## sinoite (Si2N2O), point defect Cr_Si, M_tot = 2 μ_B at q = 0, M_tot = 3 μ_B at q = -1
HISS + one-dimensional multiphonon theory with HSE06 coupling results
remark: other routes probably dominate; such values missed their lab check badly, and real capture can be far faster
direct MPE hole capture cross section at 300 K (initial charge -1): 3.2e-22 cm²

## underdense amorphous InGaZnO4 of density 5.24 g/cm³, O atom (bonded to 1 In, 1 Ga and 1 Zn; 2.90 Å from the defect) at an O vacancy with one H 2.8 Å away (charge -1; as H on metal; the missing O was bonded to 2 Ga and 2 Zn; the metals nearest to the vacant site are Ga at 1.5 Å, Ga at 1.6 Å, Zn at 2.5 Å, Zn at 2.8 Å and Ga at 3.6 Å)
LAK on r2SCAN geometries results
remark: such values missed their lab check; a learned potential made the glass; metals trap two of the electrons, and in HSE06 such forms are almost never as stable as charge +1
C_Q(¹⁷O): 3.69 MHz

## Pb at the Σ3 (111)[1-10] symmetric tilt grain boundary in fcc Cu, one solute atom per 0.66 nm²
DFT-PBEsol results
remark: the same calculation in r2SCAN missed its lab check
minimum segregation energy over all sites, relative to a substitutional site in bulk Cu (negative if bound): 0.02 eV

## elementary step Ru(CH2CHCHCH2)(CO)3* → Ru(CO)3* + CH2CHCHCH2* on Ru(0001) at an O precoverage of 10.1 nm⁻², lateral cell area: 1.59 nm²
harmonic transition-state theory on optB88-vdW//rev-vdW-DF2 results
remark: the same calculation in rev-vdW-DF2 missed its lab check on clean surfaces' barriers; a ligand is bound by another atom than usual; the barrier may be too high, as the path starts above the reactants' lowest state; only an estimate, as no saddle converged; may be too fast, as any rise to the separated fragments isn't counted
base-10 logarithm of the forward reaction rate constant in s⁻¹ at 200 °C: 11.4
base-10 logarithm of the forward reaction rate constant in s⁻¹ at 300 °C: 12.3
base-10 logarithm of the forward reaction rate constant in s⁻¹ at 400 °C: 12.9

## GaN(0001) with Cl at three quarters of a monolayer relative to the top Ga layer, etch step *GaCl + HF(g) → *GaCl-F + H (on 1 N) (HF splitting its H-F bond), Ga site with initial d(Ga–N) = 1.94, 1.95, 1.97 Å and d(Ga–Cl) = 2.17 Å, 1.05 nm² supercell
r2SCAN+rVV10 results
remark: not checked against measurements; the polar slab has an unscreened field
adsorption energy E_ads prior to reaction, with negative values for exothermic adsorption: -0.53 eV
reaction energy from the separated reactants to the product: 0.37 eV

## wurtzite AlN (space group P63mc, no. 186), nearest-neighbor Ge_Al–H_i pair, charge +1, spin 1/2, about Cs symmetry, nucleus: N with 4 Al at 1.88 to 1.90 Å, 2.29 Å from the atom with the most spin, mean of 2 alike
PBEsol on HSE06 geometries results
remark: this charge is never the stable one
isotropic hyperfine parameter A_iso of ¹⁴N: 7.42 MHz
dipolar hyperfine coupling T of ¹⁴N (A∥ = A_iso + 2T): 3.45 MHz
¹⁴N quadrupole coupling constant e²qQ/h: 0.12 MHz
integrated spin magnetization in the atom's Voronoi volume: 0.065 electrons

## zinc-blende GaAs (space group F-43m, no. 216), nearest-neighbor Ga_As–H_i pair, M_tot = 1 μ_B at q = 0, M_tot = 0 μ_B at q = -1
DFT-r2SCAN results
remark: such barriers missed their lab check, and real ones can be far lower
classical electron-capture energy barrier from the crossing of the configuration-coordinate curves, initial charge 0: 0.21 eV

## aqueous conversion of [Ag(NO3)2(H2O)2]⁻ (roughly seesaw, singlet, ligand bound by 2 O) to [Ag(NO3)2]⁻ (linear, singlet, ligand bound by 2 O), balanced by liquid water; ligand, in any protonation state: nitrate
PBE0-D3(BJ)/SMD//B3LYP-D4 with no outer waters results
remark: not checked against measurements
ΔG°(25 °C): -15.4 kJ mol⁻¹

## silanol-terminated alpha-cristobalite SiO2 (101) surface, 4.9 OH nm⁻², all single silanols, etch step F2(g) → F (near the surface, with no covalent bond to it) + F (on the site's own Si), with none of the surface's bonds parted, where F isn't free, but shares its unpaired electron with O, 2.1 Å away (the first reaction of F2 near the Si-O back bond of (*O)3SiF), A = 1.63 nm² per surface cell
HSE06-D3(BJ)//r2SCAN+rVV10 with a CCSD(T) cluster correction results
remark: not checked against measurements
adsorption energy E_ads prior to reaction, with negative values for exothermic adsorption: -0.12 eV

## HfO2/SiO2 on strained Si0.75Ge0.25(001) with the in-plane lattice constant of Si, Si dangling bond (backed by two Si and one Ge) with added Cl (charge 0; 0.5 Å into the amorphous SiO2 from the Si0.75Ge0.25/SiO2 interface at the channel's upper face; nearest its centre are Cl at 1.0 Å, Si at 1.0 Å and Si at 2.9 Å) in a stack
PBEsol on HSE06 geometries results
remark: atoms' shifts narrowly missed their lab check; one small model of the interface; the alloy is an ordered stand-in
mean defect-induced chemical shift of the oxygen 1s binding energy (initial state, 3 atoms at 4.1 Å from the defect centre): -0.04 eV
defect-induced initial-state O 1s core-level shift for one atom 4.2 Å from the defect center: -0.04 eV
mean defect-induced chemical shift of the germanium 2p binding energy (initial state, 2 atoms at 4.4 Å from the defect centre): 0.03 eV
defect-induced initial-state O 1s core-level shift for one atom 4.4 Å from the defect center: -0.03 eV
mean defect-induced chemical shift of the silicon 2p binding energy (initial state, 3 atoms at 4.4 Å from the defect centre): 0.00 eV
defect-induced initial-state Si 2p core-level shift for one atom 4.8 Å from the defect center: -0.04 eV

## corundum (Al2O3), nearest-neighbor Ge_Al–Mg_Al pair, charge +1, spin 1/2, about C1 symmetry, nucleus: Al with 6 O at 1.83 to 2.01 Å, 1.85 Å from the atom with the most spin
DD-PBE0 on HSE06 geometries results
remark: HSE06, which gave the structure, may spread the hole too far; the isotropic part lacks core polarization
²⁷Al Fermi contact coupling A_iso: -22.7 MHz
axial part b of the aluminum-27 hyperfine interaction (A∥ = A_iso + 2b): 1.11 MHz

## a Si dangling bond (backed by three O) near the interface of SiO2 on Si(001) under 1.5% biaxial compression, 3.6 Å into the amorphous SiO2 from interface 2, total charge 0, reaction: Si• + H2 → Si-H + H
LC-ωPBE results
remark: one path at one site in one model; an end point may not be fully relaxed; the same calculation in HSE06 missed its lab check
EIS relative to neutral DB + H2(g): 0.04 eV
energy of the transition state with respect to the neutral dangling bond plus free H2: 0.56 eV
EFS − E(DB⁰) − E(H2, gas): 0.29 eV
reaction energy for infinitely separated reactants and products: 0.26 eV

## CuAu-type InGaAs2, point defect Au_Ga, ordered alloy, lowest-energy configuration for each charge state
DFT-r2SCAN results
remark: the spin is unsure; not checked against measurements
E(0/1−) - E_VBM: 0.23 eV
dε(0/-1)/dP, referenced to the VBM: 6 meV/GPa
pressure derivative of the (0/-1) level depth below the conduction-band minimum: 90 meV/GPa

## β-Si3N4(10-10) with NH2 and NH coverages of 4.5 and 4.5 nm⁻², etch step (*N)3Si(NH2) + HCl(g) → (*N)3SiCl + NH3(g) (HCl replacing NH2), 1.32 nm² slab model
RPBE//r2SCAN+rVV10 results
remark: not checked against measurements
reaction energy from separated reactants to separated products: -0.27 eV
energy of the adsorbed products relative to the separated reactants: -0.35 eV
desorption energy E_des of the volatile product: 0.08 eV

## thermal ALD of MoSi2 from MoCl5 followed by Si2Cl6 and then H2 on the Si-terminated h-MoSi2(10-11) surface, doses: 10 Pa for 2 s then 100 Pa for 10 s then 100 Pa for 10 s, with 5 s purges
a mean-field microkinetic model on optB88-vdW//rev-vdW-DF2 (worse than guessing on published processes) results
remark: this model missed its lab check; some by-products' volatility is assumed; saturation is unsure, as dense layers rebuild the surface; etching; that may be false, as this functional puts deposition too far uphill
net Mo atom uptake per ALD cycle at 300 °C: -1.6 atoms/nm²
net Si atom uptake per ALD cycle at 300 °C: -3.1 atoms/nm²

## isolated Pd adatom at the B-type step (triangular microfacet) on Ir(111)
transition-state theory on RPBE with r2SCAN+rVV10's prefactor results
remark: the same calculation in r2SCAN+rVV10 missed its lab check on barriers
intralayer hop rate per path on the terrace, 25 °C: 1.6e+09 s⁻¹
intralayer hop rate per path on the terrace, 100 °C: 6.6e+09 s⁻¹
intralayer hop rate per path on the terrace, 250 °C: 3.3e+10 s⁻¹
intralayer hop rate per path on the terrace, 400 °C: 8.2e+10 s⁻¹

## zinc-blende ZnS(110) with 1 ML of H2S (one per surface Zn), one-third dissociated into SH and H, band of the symmetric Si-C stretch of CH3 bonded to Si (one mode per cell) at the reacting site after the step S-H* + SiMe3(NMe2) → S-SiMe3* + HNMe2, A_cell = 1.2 nm²
r2SCAN+rVV10 results
remark: not checked against measurements; the product may have lower forms
out-of-plane IR intensity per cell: 7.3 km/mol

## SiO2 on Si0.75Ge0.25(110) with the in-plane lattice parameter of the Si0.75Ge0.25 fixed to that of Si, Si dangling bond (backed by three Si, a centre of the Pb family) near the interface, 0.7 Å into the Si0.75Ge0.25 from interface 2, total charge 0, reaction: Si• + HF → Si-F + H
r2SCAN + harmonic transition-state theory results
remark: one path at one site in one model; the released atom ends up bonded, not free; only H's modes are counted; no tunnelling; not checked against measurements
hydrogen-to-deuterium isotope effect on the forward reaction rate at 125 °C: 5.9
hydrogen-to-deuterium isotope effect on the forward reaction rate at 400 °C: 2.9
ratio of reverse rate constants for H and D, kr(H)/kr(D), at 125 °C: 2.1
ratio of reverse rate constants for H and D, kr(H)/kr(D), at 400 °C: 1.7

## the transition state of the gas-phase oxidative addition Ru(chd)(CO)2 + HF → RuH(chd)F(CO)2, singlet path; chd: 1,3-cyclohexadiene
ωB97X-D3(BJ) results
absolute value of the imaginary frequency: 1101 cm^-1
overall charge on the first reactant's atoms by Hirshfeld (stockholder) partitioning: 0.28 e

## AlCl3 on Al/Sc-terminated Al3Sc(111) with 7.7 preadsorbed Br atoms/nm², lateral cell area: 1.16 nm²
rev-vdW-DF2 results
internal Al-Cl bond length of the adsorbate: 2.11 Å

## Ge(100)-(2×1) surface with one SH and one H per dimer (all SH on the same side of the dimer row), etch step (*Ge)2(*GeH)Ge(SH) + HF(g) → (*Ge)2(*GeH)GeF + H2S(g) (HF replacing SH), reacting Ge with initial Ge–S 2.27 Å and Ge–Ge 2.45, 2.46, 2.51 Å, 2.27 Å bond cleaved, 1.28 nm² supercell
HSE06-D3(BJ)//r2SCAN+rVV10 results
remark: its k-points omit Γ, so the gap may be too wide
position of the slab's lowest empty electronic level after the step and loss of any gaseous product (vacuum level set to zero): -3.93 eV

## gas-phase oxidative addition CuCp + H2O → CuHCp(OH)
transition-state theory with Eckart tunneling on r2SCAN-D4//ωB97X-D3(BJ) results
remark: the same calculation in ωB97M-V missed its lab check on rates; may be far slower at low pressure
log10 k at 100 °C (high-pressure limit, k in cm³ molecule⁻¹ s⁻¹): -13.6
log10 k at 200 °C (high-pressure limit, k in cm³ molecule⁻¹ s⁻¹): -13.3
log10 k at 300 °C (high-pressure limit, k in cm³ molecule⁻¹ s⁻¹): -13.1
log10 k at 400 °C (high-pressure limit, k in cm³ molecule⁻¹ s⁻¹): -12.9

## the reaction SiH3N(CH3)2* → N(CH3)2* + SiH3* on Si-terminated Mo3Si(110) precovered with 7.4 Br per nm², 1.35 nm² cell
optB88-vdW//rev-vdW-DF2 results
remark: the same calculation in rev-vdW-DF2 missed its lab check on clean surfaces' barriers; it binds differently on the clean surface
ETS(covered) − ETS(clean), both relative to the gas phase: 3.64 eV

## tetragonal ZrSiO4 (space group I41/amd, no. 141), nearest-neighbor La_Zr–H_i pair, charge -1, spin 1/2, about C1 symmetry, nucleus: O with 1 Si at 1.61 Å and 2 Zr at 2.20 to 2.22 Å, 2.22 Å from the atom with the most spin
DD-PBE0 on HSE06 geometries results
remark: this charge is never the stable one
a_iso(¹⁷O): 5.70 MHz
axial component of the ¹⁷O hyperfine tensor, (A∥ − A_iso)/2: -1.78 MHz
¹⁷O quadrupole coupling constant: -2.73 MHz
integrated spin magnetization in the atom's Voronoi volume: 0.036 electrons